Computed values

## CaNiRhO4 (C2/c)
r2SCAN+U results
bulk modulus: 125 GPa

## LuAlO3 (R-3c)
DFT (r2SCAN) results
electric field gradient (EFG) V_zz at lutetium nuclei: 26.9 ×10²¹ V/m²
Lu-site field-gradient asymmetry parameter: 0.00
magnitude of C_Q(Lu): 2271 MHz
frequency of the uppermost Lu NQR line: 487 MHz
electric field gradient (EFG) V_zz at aluminum nuclei: 0.41 ×10²¹ V/m²
Al-site field-gradient asymmetry parameter: 0.00

## H14SiC4N2F6 (P-1, no. 2)
hybrid DFT (HSE06) results
theoretical smallest valence-to-conduction band separation at the same k-point: 9.23 eV
theoretical band gap including spin-orbit coupling: 9.23 eV

## ordered LiSn0.5Ge0.5Br3 (R3, no. 146)
r2SCAN+rVV10 shifted to the HSE06 gap results
static index of refraction (electronic only): 2.10
ε_∞: 4.43
optical constant n at 589 nm: 2.21
optical birefringence (λ → ∞): 0.025
refractive-index anisotropy at 589 nm: 0.034
Abbe coefficient: 14

## NbPSe (Immm, no. 71)
DFT (r2SCAN) results
reflectance at a wavelength of 450 nm: 51 %
reflectance at a wavelength of 550 nm: 47 %
reflectance at a wavelength of 633 nm: 45 %
reflectance at a wavelength of 650 nm: 44 %

## Zr2NiAu (Amm2, no. 38)
DFT (r2SCAN) results
stiffness coefficient c11: 210 GPa
stiffness coefficient c12: 135 GPa
stiffness coefficient c13: 118 GPa
stiffness coefficient c22: 181 GPa
stiffness coefficient c23: 99.0 GPa
stiffness coefficient c33: 234 GPa

## HgIF (P2_1/m, no. 11)
r2SCAN+rVV10 shifted to the HSE06 gap results
RI at 589 nm (vibration direction 33° from a): 2.08
RI at 589 nm (24° from the c axis): 2.51
index of refraction along b at a wavelength of 589 nm: 3.15

## WRhP2 (P6_3/mmc, no. 194)
DFT (r2SCAN) results
average QTAIM atomic volume of W: 14.1 Å³
average QTAIM atomic volume of Rh: 14.2 Å³
average QTAIM atomic volume of P: 14.8 Å³

## Sm2UO6 (Immm, no. 71)
DFT (r2SCAN) results
volume per atom: 13.1 A^3/atom

## CoNi4Zn5 (P4/mmm, no. 123)
DFT (r2SCAN) results
electric field gradient (EFG) V_zz at cobalt nuclei: -0.71 ×10²¹ V/m²
Co-site field-gradient asymmetry parameter: 0.00
magnitude of C_Q(Co): 7.21 MHz
frequency of the uppermost Co NQR line: 1.55 MHz

## Ti2VNi9 (P4/mmm)
DFT (r2SCAN) results
average QTAIM atomic volume of Ti: 8.8 Å³
average QTAIM atomic volume of V: 9.3 Å³
average QTAIM atomic volume of Ni: 12.0 Å³

## W8Mn (I4/mmm, no. 139)
DFT (r2SCAN) results
N(E_F) including spin-orbit coupling: 0.51 per eV per atom
E_coh (SOC): 7.03 eV atom⁻¹

## Li3Pu2TiS6 (C2/m)
DFT (r2SCAN) results
electron effective mass: 0.82 m0

## Y5Se7 (C2/m, no. 12)
r2SCAN+rVV10 results
interband imaginary permittivity ε″ at 0.5 eV: 2.8
interband imaginary permittivity ε″ at 0.75 eV: 4.2
interband imaginary permittivity ε″ at 1 eV: 4.1
interband imaginary permittivity ε″ at 1.25 eV: 3.4
interband imaginary permittivity ε″ at 1.5 eV: 2.0
interband imaginary permittivity ε″ at 2 eV: 0.72

## HfTi2InN (P4/mmm, no. 123)
DFT (r2SCAN) results
volume per atom: 15.7 A^3/atom

## Ca4PdGe (C2/c)
DFT (r2SCAN) results
Re ε_r at 633 nm wavelength: -3.2
optical dielectric constant (imaginary part, 633 nm): 14